* gaseous CrI⁻, septet, anion of: chromium monoiodide: r²SCAN-D4//ωB97X-D3(BJ) (remark: the quintet is spin-contaminated, so the true gap may differ much; a ground state's spin is unsure) electronic energy of the quintet relative to the septet 0.54 eV